compound	space group	system	functional	remark	result
GaCo₃	-	film with its surfaces parallel to the (100) planes, thickness ~7 Å, Sn replacing the outermost Ga atoms	v2-sregTM	-	total magnetic moment per atom 1.13 Bohr magnetons per atom
Cr6GaGe	Pm-3	Pb substituting for Ga, 1 in 4	LDA	doubtful: it includes the strain energy of another functional's geometry	substitutional energy 2.96 eV
Ti3Pt	Pm-3n	Ir substituting for Ti, 1 in 24	r²SCAN	-	DOS within ~0.4 eV of EF 1.019 states/eV per atom
trigonal HgCd₂SeTe₂	#156	neutral mercury-on-cadmium antisite defect (next to 4 Te), 36-atom cell, chemical potentials of the pure elements	r²SCAN	-	formation enthalpy 0.75 eV
cubic AlOsMoLi (110)	#216	film 10.6 angstroms in thickness	vdW-DF-cx	doubtful: it includes the strain energy of another functional's geometry	surface formation energy 2.69 J/m²
monoclinic La₄Sb₃O₄	#5	neutral missing antimony atom (8-fold site), 33-atom cell, chemical potentials of the pure elements	BLYP	doubtful: it includes the strain energy of another functional's geometry	formation enthalpy -0.61 eV
monoclinic AuNb₄	#12	-	LDA	-	DOS within ~0.2 eV of EF 0.925 states/eV per atom
tetragonal SnPtBaGe₂	#107	neutral interstitial oxygen, periodic cell with 25 atoms	PBEsol	-	DOS within ~0.4 eV of EF 0.344 states/eV per atom
cubic FeTi₃	#223	-	r²SCAN	-	ρ 5.635 g cm⁻³; average nearest-neighbor distance ⟨dNN⟩ 2.522 angstrom; cell parameter a 4.899 angstrom; mean Ti–neighbor distance (14 nearest neighbors) 2.846 angstrom
hexagonal Ag₄YMg₆	#187	calcium dopant on a magnesium site (4-fold site), substitution level 1/18	GAM	-	DOS within ~0.4 eV of EF 0.467 states/eV per atom
triclinic RuCo₃Rh₂	#2	-	r²SCAN	doubtful	volume 12.5 Å^3/atom
cubic Mo₂WNb	#225	neutral missing niobium atom, 32-atom cell, chemical potentials of the pure elements	r2SCAN+SOC	-	formation enthalpy 4.37 eV
Ta2Ni2GeSi	Pmc21	(010) surface, 14.1 Å film	PBEsol	-	work function φ 4.33 eV
monoclinic SnAu₃Ag	#15	neutral missing tin atom, 30-atom cell, chemical potentials of the pure elements	HSE06	doubtful: it includes the strain energy of another functional's geometry	formation enthalpy 0.58 eV
Ag3BiTe4	C2/m	S substituting for Te (next to 4 Ag and 2 Bi), 1 in 12	HISS	-	DOS within ~0.4 eV of EF 0.337 states/eV per atom
monoclinic Hg₆Mg₂SeSTe₆	#6	-	MACE-MPA-0 (machine-learned potential)	-	incompressibility 35 GPa